Simulation summary

Within PBE0-D3(BJ)//ωB97X-D3(BJ), the gas-phase DI process e⁻ + AlH(PH3) → 2e⁻ + AlH⁺ + PH3 (remark: not checked against measurements) is found to have a thermodynamic threshold (T = 0 K) of 8.49 eV.
Within CCSD(T)//ωB97X-D3(BJ), dissociative electron attachment to gas-phase P(OH) giving P⁻ + OH (remark: not checked against measurements) is found to have a thermodynamic threshold (T = 0 K) of 2.95 eV.
the gas-phase dissociative ionization e⁻ + Fe(iPr-amd) → Fe⁺ + iPr-amd + 2 e⁻ (iPr-amd: N,N'-diisopropylacetamidinato) was studied in r²SCAN-D4//ωB97X-D3(BJ) (remark: not checked against measurements; a ground state's spin is unsure), where its thermodynamic threshold (T = 0 K) equals 10.83 eV.
Within PBE0-D3(BJ)//ωB97X-D3(BJ), the gas-phase dissociative electron attachment e⁻ + CHFI → CFI + H⁻ (remark: not checked against measurements) is found to have a thermodynamic threshold (T = 0 K) of 2.89 eV.
the gas-phase ion-pair formation e⁻ + CoHF2 → CoHF⁺ + F⁻ + e⁻ was studied in CCSD(T)//ωB97X-D3(BJ) (remark: not checked against measurements; spin-contaminated), where its thermodynamic threshold (T = 0 K) equals 10.85 eV.
the gas-phase dissociative ionization e⁻ + MeSH → CH2SH + H⁺ + 2 e⁻ (parent molecule: methanethiol) was studied in PBE0-D3(BJ)//ωB97X-D3(BJ) (remark: not checked against measurements), where its thermodynamic threshold (T = 0 K) equals 17.50 eV.
electron-impact dissociative attachment of MoSCl gas forming MoCl and S⁻ was studied in r²SCAN-D4//ωB97X-D3(BJ) (remark: not checked against measurements), where its thermodynamic threshold (T = 0 K) equals 2.39 eV.
the gas-phase ion-pair formation e⁻ + MeNHNH2 → NH2NHCH2⁺ + H⁻ + e⁻ (parent molecule: methylhydrazine) was studied in ωB97M-V//ωB97X-D3(BJ) (remark: not checked against measurements), where its thermodynamic threshold (T = 0 K) equals 9.09 eV.
Within r²SCAN-D4//ωB97X-D3(BJ), the gas-phase ion-pair formation e⁻ + MoCl(NCMe) → MoCl⁻ + MeCN⁺ + e⁻ (NCMe: acetonitrile) (remark: not checked against measurements; a ground state's spin is unsure) is found to have a thermodynamic threshold (T = 0 K) of 12.03 eV.
the gas-phase dissociative electron attachment e⁻ + GeF(NH2) → GeF⁻ + NH2 was studied in ωB97M-V//ωB97X-D3(BJ) (remark: not checked against measurements), where its thermodynamic threshold (T = 0 K) equals 2.96 eV.
Within B2GP-PLYP-D3(BJ)//ωB97X-D3(BJ), the gas-phase DEA reaction C2H5Br + e⁻ → C2H5⁻ + Br (parent molecule: bromoethane) (remark: not checked against measurements) is found to have a thermodynamic threshold (T = 0 K) of 3.22 eV.
Within B2GP-PLYP-D3(BJ)//ωB97X-D3(BJ), electron-impact dissociative attachment of SbF4 gas forming SbF3 and F⁻ (remark: not checked against measurements) is found to have a thermodynamic threshold (T = 0 K) of -1.74 eV.
the gas-phase dissociative ionization e⁻ + Ta(NtBu)Cl → TaCl + NtBu⁺ (rearranged) + 2 e⁻ was studied in ωB97M-V//ωB97X-D3(BJ) (remark: not checked against measurements; includes a large, rough spin-orbit shift; spin-contaminated; a ground state's spin is unsure), where its thermodynamic threshold (T = 0 K) equals 11.76 eV.
Within B2GP-PLYP-D3(BJ)//ωB97X-D3(BJ), the gas-phase dissociative ionization e⁻ + GeMe3(NMe2) → GeMe3⁺ + NMe2 + 2 e⁻ (remark: not checked against measurements) is found to have a thermodynamic threshold (T = 0 K) of 9.54 eV.
the gas-phase dissociative ionization e⁻ + BMe(OH) → BMe⁺ + OH + 2 e⁻ was studied in PBE0-D3(BJ)//ωB97X-D3(BJ) (remark: not checked against measurements), where its thermodynamic threshold (T = 0 K) equals 13.90 eV.
the gas-phase dissociative ionization e⁻ + MoMe(CO)3 → Mo(CO)3 + CH3⁺ + 2 e⁻ was studied in r²SCAN-D4//ωB97X-D3(BJ) (remark: not checked against measurements), where its thermodynamic threshold (T = 0 K) equals 11.78 eV.